Relaxed structures from a DFT study of these cases:
- a 2-atom Zn cluster on Cu(100)
- a single Zn adatom on Cu(100)
- a 3-atom Zn cluster on Cu(100)
- a 4-atom Zn cluster on Cu(100)
- a 5-atom Zn cluster on Cu(100)
- a 6-atom Zn cluster on Cu(100)

They can include metastable forms and reference structures, such as a clean host or a free molecule. Learned potentials proposed many of the starting structures, and made any amorphous part.

A slab (Cu80Zn), relaxed in r2SCAN+rVV10 with the first 32 atoms held:
81
Lattice="10.0709 0 0 0 10.0709 0 0 0 25.6" pbc="T T F"
Cu 0 0 2
Cu 2.518 0 2
Cu 5.035 0 2
Cu 7.553 0 2
Cu 0 2.518 2
Cu 2.518 2.518 2
Cu 5.035 2.518 2
Cu 7.553 2.518 2
Cu 0 5.035 2
Cu 2.518 5.035 2
Cu 5.035 5.035 2
Cu 7.553 5.035 2
Cu 0 7.553 2
Cu 2.518 7.553 2
Cu 5.035 7.553 2
Cu 7.553 7.553 2
Cu 1.259 1.259 3.78
Cu 3.777 1.259 3.78
Cu 6.294 1.259 3.78
Cu 8.812 1.259 3.78
Cu 1.259 3.777 3.78
Cu 3.777 3.777 3.78
Cu 6.294 3.777 3.78
Cu 8.812 3.777 3.78
Cu 1.259 6.294 3.78
Cu 3.777 6.294 3.78
Cu 6.294 6.294 3.78
Cu 8.812 6.294 3.78
Cu 1.259 8.812 3.78
Cu 3.777 8.812 3.78
Cu 6.294 8.812 3.78
Cu 8.812 8.812 3.78
Cu -0.001 0.001 5.569
Cu 2.519 0.001 5.569
Cu 5.036 0.002 5.567
Cu 7.552 0.002 5.567
Cu 2.52 2.519 5.567
Cu 5.032 2.515 5.561
Cu 7.556 2.515 5.561
Cu 10.069 2.519 5.567
Cu 2.52 5.035 5.567
Cu 5.032 5.039 5.562
Cu 7.556 5.039 5.561
Cu 10.069 5.035 5.567
Cu -0.001 7.552 5.569
Cu 2.519 7.552 5.569
Cu 5.037 7.551 5.567
Cu 7.552 7.551 5.567
Cu 6.294 3.777 7.327
Cu 1.259 1.261 7.357
Cu 3.78 1.263 7.361
Cu 6.294 1.269 7.36
Cu 8.809 1.262 7.361
Cu 1.259 3.777 7.352
Cu 3.787 3.777 7.36
Cu 8.802 3.777 7.36
Cu 1.259 6.292 7.357
Cu 3.78 6.291 7.361
Cu 6.295 6.285 7.36
Cu 8.809 6.291 7.361
Cu 1.259 8.812 7.358
Cu 3.779 8.812 7.357
Cu 6.294 8.812 7.352
Cu 8.81 8.812 7.357
Cu 0 0.001 9.084
Cu 2.519 0.001 9.084
Cu 0.003 2.52 9.088
Cu 2.514 2.52 9.088
Cu 5.015 2.498 9.122
Cu 7.573 2.498 9.122
Cu 0.004 5.033 9.088
Cu 2.515 5.033 9.088
Cu 5.016 5.056 9.122
Cu 7.573 5.055 9.122
Cu -0.001 7.553 9.084
Cu 2.518 7.553 9.084
Cu 5.038 7.557 9.088
Cu 7.551 7.556 9.088
Cu 5.038 10.068 9.088
Cu 7.551 10.068 9.088
Zn 6.295 3.777 10.769

A slab (Cu80Zn), relaxed in RPBE with the first 32 atoms held:
81
Lattice="10.3891 0 0 0 10.3891 0 0 0 26.409" pbc="T T F"
Cu 0 0 2.063
Cu 2.598 0 2.063
Cu 5.194 0 2.063
Cu 7.792 0 2.063
Cu 0 2.598 2.063
Cu 2.598 2.598 2.063
Cu 5.194 2.598 2.063
Cu 7.792 2.598 2.063
Cu 0 5.194 2.063
Cu 2.598 5.194 2.063
Cu 5.194 5.194 2.063
Cu 7.792 5.194 2.063
Cu 0 7.792 2.063
Cu 2.598 7.792 2.063
Cu 5.194 7.792 2.063
Cu 7.792 7.792 2.063
Cu 1.299 1.299 3.9
Cu 3.896 1.299 3.9
Cu 6.493 1.299 3.9
Cu 9.091 1.299 3.9
Cu 1.299 3.896 3.9
Cu 3.896 3.896 3.9
Cu 6.493 3.896 3.9
Cu 9.091 3.896 3.9
Cu 1.299 6.493 3.9
Cu 3.896 6.493 3.9
Cu 6.493 6.493 3.9
Cu 9.091 6.493 3.9
Cu 1.299 9.091 3.9
Cu 3.896 9.091 3.9
Cu 6.493 9.091 3.9
Cu 9.091 9.091 3.9
Cu 2.599 0.002 5.741
Cu 5.196 0.003 5.74
Cu 7.791 0.003 5.739
Cu 10.388 0.002 5.741
Cu 2.6 2.599 5.739
Cu 5.191 2.594 5.733
Cu 7.796 2.594 5.732
Cu 10.386 2.599 5.739
Cu 2.6 5.193 5.74
Cu 5.191 5.198 5.733
Cu 7.796 5.198 5.733
Cu 10.386 5.193 5.74
Cu 2.599 7.79 5.741
Cu 5.196 7.789 5.74
Cu 7.791 7.789 5.739
Cu 10.388 7.79 5.741
Cu 6.493 3.896 7.547
Cu 1.299 1.302 7.581
Cu 3.902 1.305 7.589
Cu 6.493 1.312 7.586
Cu 9.085 1.305 7.589
Cu 1.299 3.896 7.576
Cu 3.909 3.896 7.587
Cu 9.078 3.896 7.586
Cu 1.299 6.49 7.581
Cu 3.902 6.488 7.589
Cu 6.493 6.48 7.587
Cu 9.085 6.487 7.589
Cu 1.299 9.091 7.581
Cu 3.899 9.091 7.581
Cu 6.493 9.091 7.576
Cu 9.088 9.091 7.581
Cu 0 0 9.354
Cu 2.598 0 9.355
Cu 0.002 2.6 9.357
Cu 2.595 2.6 9.357
Cu 5.18 2.583 9.402
Cu 7.807 2.583 9.402
Cu 0.002 5.192 9.357
Cu 2.595 5.192 9.357
Cu 5.18 5.209 9.402
Cu 7.807 5.209 9.402
Cu 0 7.792 9.355
Cu 2.598 7.792 9.355
Cu 5.197 7.794 9.357
Cu 7.79 7.794 9.357
Cu 5.197 10.387 9.357
Cu 7.79 10.387 9.357
Zn 6.494 3.896 11.161

A slab (Cu80Zn), relaxed in PBEsol with the first 32 atoms held:
81
Lattice="10.08 0 0 0 10.08 0 0 0 25.623" pbc="T T F"
Cu 0 0 2.002
Cu 2.52 0 2.002
Cu 5.04 0 2.002
Cu 7.56 0 2.002
Cu 0 2.52 2.002
Cu 2.52 2.52 2.002
Cu 5.04 2.52 2.002
Cu 7.56 2.52 2.002
Cu 0 5.04 2.002
Cu 2.52 5.04 2.002
Cu 5.04 5.04 2.002
Cu 7.56 5.04 2.002
Cu 0 7.56 2.002
Cu 2.52 7.56 2.002
Cu 5.04 7.56 2.002
Cu 7.56 7.56 2.002
Cu 1.26 1.26 3.783
Cu 3.78 1.26 3.783
Cu 6.3 1.26 3.783
Cu 8.82 1.26 3.783
Cu 1.26 3.78 3.783
Cu 3.78 3.78 3.783
Cu 6.3 3.78 3.783
Cu 8.82 3.78 3.783
Cu 1.26 6.3 3.783
Cu 3.78 6.3 3.783
Cu 6.3 6.3 3.783
Cu 8.82 6.3 3.783
Cu 1.26 8.82 3.783
Cu 3.78 8.82 3.783
Cu 6.3 8.82 3.783
Cu 8.82 8.82 3.783
Cu -0.001 0.001 5.572
Cu 2.521 0.001 5.572
Cu 5.041 0.002 5.57
Cu 7.559 0.002 5.57
Cu 2.522 2.521 5.57
Cu 5.037 2.517 5.564
Cu 7.563 2.517 5.564
Cu 10.078 2.521 5.57
Cu 2.522 5.039 5.57
Cu 5.037 5.043 5.565
Cu 7.563 5.043 5.564
Cu 10.078 5.039 5.57
Cu -0.001 7.559 5.572
Cu 2.521 7.559 5.572
Cu 5.041 7.558 5.57
Cu 7.559 7.558 5.57
Cu 6.3 3.78 7.33
Cu 1.26 1.263 7.361
Cu 3.783 1.264 7.365
Cu 6.3 1.27 7.363
Cu 8.816 1.263 7.365
Cu 1.26 3.78 7.356
Cu 3.79 3.78 7.363
Cu 8.81 3.78 7.363
Cu 1.26 6.297 7.361
Cu 3.784 6.297 7.365
Cu 6.3 6.29 7.363
Cu 8.817 6.297 7.365
Cu 1.26 8.82 7.361
Cu 3.783 8.82 7.361
Cu 6.3 8.82 7.356
Cu 8.818 8.82 7.361
Cu 0 0.001 9.085
Cu 2.521 0.001 9.085
Cu 0.003 2.522 9.088
Cu 2.516 2.522 9.088
Cu 5.02 2.501 9.123
Cu 7.579 2.5 9.123
Cu 0.004 5.038 9.088
Cu 2.517 5.038 9.088
Cu 5.021 5.06 9.123
Cu 7.58 5.06 9.123
Cu -0.001 7.559 9.085
Cu 2.521 7.559 9.085
Cu 5.042 7.563 9.088
Cu 7.558 7.563 9.088
Cu 5.042 10.077 9.088
Cu 7.558 10.077 9.088
Zn 6.3 3.78 10.771

A slab (Cu80Zn2), relaxed in r2SCAN+rVV10 with the first 32 atoms held:
82
Lattice="10.0709 0 0 0 10.0709 0 0 0 25.6" pbc="T T F"
Cu 0 0 2
Cu 2.518 0 2
Cu 5.035 0 2
Cu 7.553 0 2
Cu 0 2.518 2
Cu 2.518 2.518 2
Cu 5.035 2.518 2
Cu 7.553 2.518 2
Cu 0 5.035 2
Cu 2.518 5.035 2
Cu 5.035 5.035 2
Cu 7.553 5.035 2
Cu 0 7.553 2
Cu 2.518 7.553 2
Cu 5.035 7.553 2
Cu 7.553 7.553 2
Cu 1.259 1.259 3.78
Cu 3.777 1.259 3.78
Cu 6.294 1.259 3.78
Cu 8.812 1.259 3.78
Cu 1.259 3.777 3.78
Cu 3.777 3.777 3.78
Cu 6.294 3.777 3.78
Cu 8.812 3.777 3.78
Cu 1.259 6.294 3.78
Cu 3.777 6.294 3.78
Cu 6.294 6.294 3.78
Cu 8.812 6.294 3.78
Cu 1.259 8.812 3.78
Cu 3.777 8.812 3.78
Cu 6.294 8.812 3.78
Cu 8.812 8.812 3.78
Cu 5.038 0.003 5.57
Cu 7.551 0.003 5.57
Cu 2.522 2.518 5.564
Cu 5.033 2.518 5.559
Cu 7.556 2.518 5.559
Cu 10.067 2.518 5.564
Cu 0 5.037 5.564
Cu 2.518 5.037 5.564
Cu 5.038 5.033 5.57
Cu 7.551 5.033 5.57
Cu 0.004 7.553 5.567
Cu 2.514 7.553 5.567
Cu 5.035 7.553 5.563
Cu 7.553 7.553 5.562
Cu 0 10.07 5.564
Cu 2.518 10.069 5.564
Cu 1.259 1.26 7.347
Cu 1.259 3.776 7.347
Cu 6.294 6.292 7.349
Cu 6.294 8.815 7.349
Cu 3.781 1.256 7.353
Cu 6.294 1.274 7.356
Cu 8.807 1.256 7.353
Cu 3.781 3.779 7.354
Cu 6.294 3.761 7.356
Cu 8.807 3.779 7.353
Cu 1.259 6.293 7.36
Cu 3.78 6.296 7.354
Cu 8.808 6.296 7.354
Cu 1.259 8.813 7.36
Cu 3.78 8.811 7.354
Cu 8.808 8.811 7.354
Cu 0.001 0.001 9.081
Cu 2.517 0.002 9.081
Cu 0.018 2.518 9.081
Cu 2.499 2.518 9.081
Cu 4.952 2.518 9.135
Cu 7.636 2.518 9.135
Cu 0.001 5.034 9.081
Cu 2.517 5.034 9.081
Cu 5.018 5.072 9.114
Cu 7.571 5.072 9.114
Cu 2.522 7.553 9.082
Cu 5.042 7.553 9.091
Cu 7.547 7.553 9.091
Cu 10.067 7.553 9.082
Cu 5.018 10.034 9.114
Cu 7.571 10.034 9.114
Zn 6.294 1.225 10.748
Zn 6.295 3.811 10.748

A slab (Cu80Zn2), relaxed in r2SCAN+rVV10 with the first 32 atoms held:
82
Lattice="10.0709 0 0 0 10.0709 0 0 0 25.6" pbc="T T F"
Cu 0 0 2
Cu 2.518 0 2
Cu 5.035 0 2
Cu 7.553 0 2
Cu 0 2.518 2
Cu 2.518 2.518 2
Cu 5.035 2.518 2
Cu 7.553 2.518 2
Cu 0 5.035 2
Cu 2.518 5.035 2
Cu 5.035 5.035 2
Cu 7.553 5.035 2
Cu 0 7.553 2
Cu 2.518 7.553 2
Cu 5.035 7.553 2
Cu 7.553 7.553 2
Cu 1.259 1.259 3.78
Cu 3.777 1.259 3.78
Cu 6.294 1.259 3.78
Cu 8.812 1.259 3.78
Cu 1.259 3.777 3.78
Cu 3.777 3.777 3.78
Cu 6.294 3.777 3.78
Cu 8.812 3.777 3.78
Cu 1.259 6.294 3.78
Cu 3.777 6.294 3.78
Cu 6.294 6.294 3.78
Cu 8.812 6.294 3.78
Cu 1.259 8.812 3.78
Cu 3.777 8.812 3.78
Cu 6.294 8.812 3.78
Cu 8.812 8.812 3.78
Cu 0 0 5.564
Cu 2.518 -0.001 5.565
Cu 5.032 0.004 5.562
Cu 7.557 0.004 5.563
Cu -0.001 2.518 5.568
Cu 2.517 2.518 5.567
Cu 5.036 2.518 5.566
Cu 7.553 2.518 5.565
Cu -0.001 5.037 5.569
Cu 2.518 5.036 5.568
Cu 5.036 5.036 5.565
Cu 7.554 5.035 5.564
Cu 5.032 7.55 5.563
Cu 7.557 7.55 5.563
Cu 0 7.553 5.564
Cu 2.518 7.553 5.565
Cu 6.295 8.812 7.323
Cu 1.258 1.257 7.356
Cu 3.777 1.258 7.355
Cu 6.295 1.253 7.354
Cu 8.81 1.256 7.357
Cu 1.259 3.777 7.357
Cu 3.778 3.777 7.356
Cu 6.295 3.777 7.351
Cu 8.81 3.777 7.357
Cu 1.259 6.297 7.357
Cu 3.779 6.296 7.357
Cu 6.296 6.3 7.353
Cu 8.808 6.298 7.361
Cu 1.258 8.812 7.351
Cu 3.782 8.811 7.354
Cu 8.807 8.81 7.353
Cu 5.015 0.021 9.104
Cu 7.574 0.017 9.111
Cu -0.001 2.517 9.083
Cu 2.518 2.517 9.082
Cu 5.037 2.521 9.082
Cu 7.551 2.519 9.085
Cu -0.001 5.036 9.084
Cu 2.518 5.036 9.083
Cu 5.038 5.033 9.085
Cu 7.551 5.033 9.086
Cu 5.019 7.533 9.111
Cu 7.571 7.536 9.121
Cu 0.003 7.556 9.086
Cu 2.517 7.556 9.085
Cu 0.002 10.069 9.084
Cu 2.515 10.069 9.083
Zn 6.296 8.811 10.75
Zn 5.677 9.433 13.098

A slab (Cu80Zn2), relaxed in r2SCAN+rVV10 with the first 32 atoms held:
82
Lattice="10.0709 0 0 0 10.0709 0 0 0 25.6" pbc="T T F"
Cu 0 0 2
Cu 2.518 0 2
Cu 5.035 0 2
Cu 7.553 0 2
Cu 0 2.518 2
Cu 2.518 2.518 2
Cu 5.035 2.518 2
Cu 7.553 2.518 2
Cu 0 5.035 2
Cu 2.518 5.035 2
Cu 5.035 5.035 2
Cu 7.553 5.035 2
Cu 0 7.553 2
Cu 2.518 7.553 2
Cu 5.035 7.553 2
Cu 7.553 7.553 2
Cu 1.259 1.259 3.78
Cu 3.777 1.259 3.78
Cu 6.294 1.259 3.78
Cu 8.812 1.259 3.78
Cu 1.259 3.777 3.78
Cu 3.777 3.777 3.78
Cu 6.294 3.777 3.78
Cu 8.812 3.777 3.78
Cu 1.259 6.294 3.78
Cu 3.777 6.294 3.78
Cu 6.294 6.294 3.78
Cu 8.812 6.294 3.78
Cu 1.259 8.812 3.78
Cu 3.777 8.812 3.78
Cu 6.294 8.812 3.78
Cu 8.812 8.812 3.78
Cu 0.004 0.004 5.563
Cu 2.518 0 5.565
Cu 5.036 0 5.566
Cu 7.549 0.004 5.563
Cu 0 2.518 5.565
Cu 2.518 2.518 5.569
Cu 5.036 2.518 5.569
Cu 7.553 2.518 5.565
Cu 0 5.036 5.566
Cu 2.518 5.036 5.569
Cu 5.036 5.036 5.569
Cu 7.553 5.036 5.566
Cu 0.004 7.55 5.563
Cu 7.549 7.549 5.563
Cu 2.518 7.553 5.565
Cu 5.036 7.553 5.566
Cu 8.812 8.812 7.323
Cu 1.256 1.256 7.359
Cu 3.776 1.256 7.358
Cu 6.297 1.257 7.359
Cu 8.812 1.254 7.354
Cu 1.256 3.777 7.358
Cu 3.777 3.777 7.358
Cu 6.297 3.777 7.358
Cu 8.812 3.777 7.353
Cu 1.257 6.297 7.359
Cu 3.776 6.297 7.358
Cu 6.297 6.296 7.358
Cu 8.812 6.3 7.354
Cu 1.254 8.812 7.354
Cu 3.776 8.812 7.353
Cu 6.3 8.812 7.354
Cu 0.018 0.018 9.115
Cu 7.535 0.019 9.113
Cu 2.517 2.517 9.085
Cu 5.036 2.517 9.085
Cu 7.556 2.52 9.087
Cu 10.069 2.52 9.087
Cu 2.517 5.036 9.085
Cu 5.036 5.036 9.085
Cu 7.556 5.034 9.086
Cu 10.069 5.034 9.087
Cu 0.019 7.535 9.114
Cu 7.535 7.535 9.112
Cu 2.52 7.556 9.087
Cu 5.034 7.556 9.086
Cu 2.52 10.069 9.087
Cu 5.034 10.069 9.087
Zn 8.812 8.812 10.753
Zn 8.696 8.707 13.253

A slab (Cu80Zn2), relaxed in RPBE with the first 32 atoms held:
82
Lattice="10.3891 0 0 0 10.3891 0 0 0 26.409" pbc="T T F"
Cu 0 0 2.063
Cu 2.598 0 2.063
Cu 5.194 0 2.063
Cu 7.792 0 2.063
Cu 0 2.598 2.063
Cu 2.598 2.598 2.063
Cu 5.194 2.598 2.063
Cu 7.792 2.598 2.063
Cu 0 5.194 2.063
Cu 2.598 5.194 2.063
Cu 5.194 5.194 2.063
Cu 7.792 5.194 2.063
Cu 0 7.792 2.063
Cu 2.598 7.792 2.063
Cu 5.194 7.792 2.063
Cu 7.792 7.792 2.063
Cu 1.299 1.299 3.9
Cu 3.896 1.299 3.9
Cu 6.493 1.299 3.9
Cu 9.091 1.299 3.9
Cu 1.299 3.896 3.9
Cu 3.896 3.896 3.9
Cu 6.493 3.896 3.9
Cu 9.091 3.896 3.9
Cu 1.299 6.493 3.9
Cu 3.896 6.493 3.9
Cu 6.493 6.493 3.9
Cu 9.091 6.493 3.9
Cu 1.299 9.091 3.9
Cu 3.896 9.091 3.9
Cu 6.493 9.091 3.9
Cu 9.091 9.091 3.9
Cu -0.001 -0.001 5.737
Cu 2.598 0 5.737
Cu 5.196 0.003 5.74
Cu 7.79 0.003 5.74
Cu 2.602 2.598 5.738
Cu 5.19 2.597 5.728
Cu 7.797 2.597 5.727
Cu 10.384 2.598 5.738
Cu -0.001 5.195 5.737
Cu 2.598 5.195 5.737
Cu 5.196 5.192 5.741
Cu 7.79 5.192 5.741
Cu 0.001 7.792 5.74
Cu 2.596 7.792 5.74
Cu 5.195 7.792 5.736
Cu 7.792 7.792 5.735
Cu 1.299 1.3 7.572
Cu 3.905 1.298 7.582
Cu 6.493 1.316 7.571
Cu 9.082 1.298 7.582
Cu 1.299 3.895 7.572
Cu 3.905 3.897 7.583
Cu 6.493 3.878 7.571
Cu 9.082 3.897 7.582
Cu 1.299 6.492 7.582
Cu 3.904 6.491 7.583
Cu 6.493 6.486 7.574
Cu 9.083 6.491 7.583
Cu 1.299 9.092 7.581
Cu 3.904 9.093 7.583
Cu 6.493 9.098 7.574
Cu 9.083 9.093 7.582
Cu 0 0 9.35
Cu 0.013 2.598 9.349
Cu 2.584 2.597 9.349
Cu 2.597 0 9.35
Cu 5.131 2.597 9.41
Cu 7.856 2.597 9.41
Cu 0 5.195 9.35
Cu 2.597 5.195 9.35
Cu 5.186 5.223 9.393
Cu 7.801 5.222 9.393
Cu 2.6 7.792 9.351
Cu 5.201 7.792 9.358
Cu 7.785 7.792 9.358
Cu 10.387 7.792 9.351
Cu 5.186 10.362 9.393
Cu 7.801 10.362 9.393
Zn 6.494 1.25 11.134
Zn 6.493 3.945 11.134

A slab (Cu80Zn2), relaxed in PBEsol with the first 32 atoms held:
82
Lattice="10.08 0 0 0 10.08 0 0 0 25.623" pbc="T T F"
Cu 0 0 2.002
Cu 2.52 0 2.002
Cu 5.04 0 2.002
Cu 7.56 0 2.002
Cu 0 2.52 2.002
Cu 2.52 2.52 2.002
Cu 5.04 2.52 2.002
Cu 7.56 2.52 2.002
Cu 0 5.04 2.002
Cu 2.52 5.04 2.002
Cu 5.04 5.04 2.002
Cu 7.56 5.04 2.002
Cu 0 7.56 2.002
Cu 2.52 7.56 2.002
Cu 5.04 7.56 2.002
Cu 7.56 7.56 2.002
Cu 1.26 1.26 3.783
Cu 3.78 1.26 3.783
Cu 6.3 1.26 3.783
Cu 8.82 1.26 3.783
Cu 1.26 3.78 3.783
Cu 3.78 3.78 3.783
Cu 6.3 3.78 3.783
Cu 8.82 3.78 3.783
Cu 1.26 6.3 3.783
Cu 3.78 6.3 3.783
Cu 6.3 6.3 3.783
Cu 8.82 6.3 3.783
Cu 1.26 8.82 3.783
Cu 3.78 8.82 3.783
Cu 6.3 8.82 3.783
Cu 8.82 8.82 3.783
Cu 5.042 0.003 5.573
Cu 7.558 0.003 5.573
Cu 2.524 2.52 5.567
Cu 5.037 2.52 5.562
Cu 7.563 2.52 5.562
Cu 10.076 2.52 5.567
Cu 0 5.042 5.567
Cu 2.52 5.042 5.567
Cu 5.042 5.037 5.573
Cu 7.558 5.037 5.573
Cu 0.004 7.56 5.57
Cu 2.516 7.56 5.57
Cu 5.04 7.56 5.566
Cu 7.56 7.56 5.566
Cu 0 10.079 5.567
Cu 2.52 10.079 5.567
Cu 1.26 1.261 7.351
Cu 3.785 1.258 7.357
Cu 6.3 1.275 7.359
Cu 8.815 1.258 7.357
Cu 1.26 3.779 7.351
Cu 3.785 3.783 7.357
Cu 6.3 3.765 7.359
Cu 8.815 3.783 7.357
Cu 1.26 6.299 7.363
Cu 3.784 6.301 7.357
Cu 6.3 6.297 7.353
Cu 8.816 6.301 7.357
Cu 1.26 8.821 7.363
Cu 3.784 8.819 7.357
Cu 6.3 8.823 7.352
Cu 8.816 8.819 7.357
Cu 0.001 0.001 9.082
Cu 2.519 0.002 9.082
Cu 0.018 2.52 9.081
Cu 2.502 2.52 9.081
Cu 4.957 2.52 9.136
Cu 7.643 2.52 9.136
Cu 0.001 5.038 9.082
Cu 2.519 5.039 9.082
Cu 5.022 5.077 9.115
Cu 7.578 5.077 9.115
Cu 2.524 7.56 9.083
Cu 5.047 7.56 9.092
Cu 7.553 7.56 9.092
Cu 10.076 7.56 9.083
Cu 5.022 10.043 9.115
Cu 7.578 10.043 9.115
Zn 6.3 1.226 10.75
Zn 6.3 3.814 10.75

A slab (Cu80Zn2), relaxed in RPBE with the first 32 atoms held:
82
Lattice="10.3891 0 0 0 10.3891 0 0 0 26.409" pbc="T T F"
Cu 0 0 2.063
Cu 2.598 0 2.063
Cu 5.194 0 2.063
Cu 7.792 0 2.063
Cu 0 2.598 2.063
Cu 2.598 2.598 2.063
Cu 5.194 2.598 2.063
Cu 7.792 2.598 2.063
Cu 0 5.194 2.063
Cu 2.598 5.194 2.063
Cu 5.194 5.194 2.063
Cu 7.792 5.194 2.063
Cu 0 7.792 2.063
Cu 2.598 7.792 2.063
Cu 5.194 7.792 2.063
Cu 7.792 7.792 2.063
Cu 1.299 1.299 3.9
Cu 3.896 1.299 3.9
Cu 6.493 1.299 3.9
Cu 9.091 1.299 3.9
Cu 1.299 3.896 3.9
Cu 3.896 3.896 3.9
Cu 6.493 3.896 3.9
Cu 9.091 3.896 3.9
Cu 1.299 6.493 3.9
Cu 3.896 6.493 3.9
Cu 6.493 6.493 3.9
Cu 9.091 6.493 3.9
Cu 1.299 9.091 3.9
Cu 3.896 9.091 3.9
Cu 6.493 9.091 3.9
Cu 9.091 9.091 3.9
Cu 2.599 -0.001 5.739
Cu 5.19 0.005 5.732
Cu 7.796 0.005 5.733
Cu 10.387 -0.001 5.738
Cu 2.598 2.597 5.74
Cu 5.196 2.596 5.739
Cu 7.791 2.596 5.739
Cu 10.388 2.597 5.741
Cu 2.598 5.196 5.741
Cu 5.195 5.197 5.739
Cu 7.791 5.197 5.739
Cu 10.387 5.197 5.741
Cu 2.599 7.793 5.739
Cu 5.19 7.788 5.733
Cu 7.796 7.788 5.733
Cu 10.387 7.793 5.738
Cu 6.492 9.091 7.54
Cu 1.298 1.296 7.581
Cu 3.901 1.293 7.587
Cu 6.493 1.288 7.583
Cu 9.084 1.293 7.588
Cu 1.298 3.897 7.581
Cu 3.898 3.897 7.581
Cu 6.493 3.897 7.576
Cu 9.088 3.897 7.582
Cu 1.298 6.496 7.582
Cu 3.902 6.5 7.588
Cu 6.493 6.505 7.583
Cu 9.083 6.501 7.59
Cu 1.297 9.091 7.576
Cu 3.906 9.091 7.583
Cu 9.079 9.09 7.583
Cu 5.182 0.012 9.396
Cu 7.803 0.011 9.397
Cu 0 2.598 9.354
Cu 2.597 2.598 9.353
Cu 5.197 2.6 9.354
Cu 7.789 2.599 9.355
Cu -0.001 5.195 9.355
Cu 2.597 5.195 9.354
Cu 5.197 5.195 9.357
Cu 7.789 5.195 9.358
Cu -0.001 7.795 9.357
Cu 2.595 7.795 9.355
Cu 5.184 7.782 9.398
Cu 7.801 7.783 9.402
Cu 0 10.387 9.356
Cu 2.595 10.387 9.354
Zn 6.496 9.089 11.151
Zn 6.571 9.067 13.851

A slab (Cu80Zn2), relaxed in PBEsol with the first 32 atoms held:
82
Lattice="10.08 0 0 0 10.08 0 0 0 25.623" pbc="T T F"
Cu 0 0 2.002
Cu 2.52 0 2.002
Cu 5.04 0 2.002
Cu 7.56 0 2.002
Cu 0 2.52 2.002
Cu 2.52 2.52 2.002
Cu 5.04 2.52 2.002
Cu 7.56 2.52 2.002
Cu 0 5.04 2.002
Cu 2.52 5.04 2.002
Cu 5.04 5.04 2.002
Cu 7.56 5.04 2.002
Cu 0 7.56 2.002
Cu 2.52 7.56 2.002
Cu 5.04 7.56 2.002
Cu 7.56 7.56 2.002
Cu 1.26 1.26 3.783
Cu 3.78 1.26 3.783
Cu 6.3 1.26 3.783
Cu 8.82 1.26 3.783
Cu 1.26 3.78 3.783
Cu 3.78 3.78 3.783
Cu 6.3 3.78 3.783
Cu 8.82 3.78 3.783
Cu 1.26 6.3 3.783
Cu 3.78 6.3 3.783
Cu 6.3 6.3 3.783
Cu 8.82 6.3 3.783
Cu 1.26 8.82 3.783
Cu 3.78 8.82 3.783
Cu 6.3 8.82 3.783
Cu 8.82 8.82 3.783
Cu 0 0 5.567
Cu 2.52 -0.001 5.568
Cu 5.036 0.004 5.566
Cu 7.564 0.004 5.566
Cu -0.001 2.52 5.571
Cu 2.52 2.521 5.57
Cu 5.041 2.52 5.569
Cu 7.56 2.52 5.568
Cu -0.001 5.041 5.572
Cu 2.52 5.041 5.571
Cu 5.04 5.04 5.568
Cu 7.561 5.04 5.568
Cu 0 7.559 5.567
Cu 2.52 7.56 5.568
Cu 5.037 7.556 5.566
Cu 7.563 7.556 5.566
Cu 6.3 8.82 7.326
Cu 1.259 1.258 7.359
Cu 3.781 1.259 7.358
Cu 6.301 1.254 7.357
Cu 8.818 1.257 7.36
Cu 1.26 3.78 7.36
Cu 3.782 3.781 7.359
Cu 6.3 3.781 7.355
Cu 8.818 3.78 7.361
Cu 1.26 6.303 7.361
Cu 3.783 6.302 7.361
Cu 6.302 6.305 7.357
Cu 8.816 6.304 7.364
Cu 1.259 8.82 7.355
Cu 3.786 8.819 7.357
Cu 8.815 8.819 7.356
Cu 5.02 0.021 9.105
Cu 7.58 0.017 9.112
Cu -0.001 2.519 9.083
Cu 2.521 2.519 9.083
Cu 5.042 2.523 9.083
Cu 7.558 2.521 9.085
Cu -0.001 5.041 9.084
Cu 2.521 5.041 9.083
Cu 5.042 5.038 9.085
Cu 7.557 5.037 9.087
Cu 5.023 7.54 9.112
Cu 7.577 7.543 9.121
Cu 0.003 7.563 9.086
Cu 2.519 7.562 9.085
Cu 0.002 10.078 9.085
Cu 2.517 10.078 9.083
Zn 6.301 8.819 10.752
Zn 5.682 9.441 13.102
